Simulation summary

compound; space group; case; functional; result
InAl4As3Sb2; C2, No. 5; -; HSEsol; calculated band gap 1.7 eV
TiTaZnC; R3m; -; r2SCAN+SOC; "density of states within about 0.2 eV of the Fermi level 0.575 states/eV per atom; mean Fermi velocity 3.356 10⁵ m/s"
Ca2MnI6; P-31m, No. 162; sheet, 1-layer slab; HSEsol; ionization potential 7.1 eV
L12 NbRu3; Pm-3m; -; PET-MAD-S 1.6 (machine-learned potential); formation energy -0.1 eV/atom